Crystal  Space group  System  Functional  Remark  Result
copper (Cu)  Fm3̄m, No. 225  random substitution of copper by indium, concentration of 25.0 per 100 host sites  DFT-PBEsol  the lattice partly rebuilt itself on relaxing; a cell changed shape, which a film might not allow  typical distance from In to the nearest In 2.96 Å; typical distance from In to the nearest Cu 2.60 Å; typical distance from Cu to the nearest Cu 2.45 Å
Al3Sc  Pm-3m  randomly placed In atoms on Al sites, 5.8 per 100 lattice sites, or 8% of the Al sites  DFT-PBEsol  -  typical distance from In to the nearest In 3.37 Å; typical distance from In to the nearest Sc 2.93 Å; typical distance from In to the nearest Al 2.92 Å; typical distance from Sc to the nearest Sc 4.06 Å; typical distance from Sc to the nearest Al 2.86 Å; typical distance from Al to the nearest Al 2.85 Å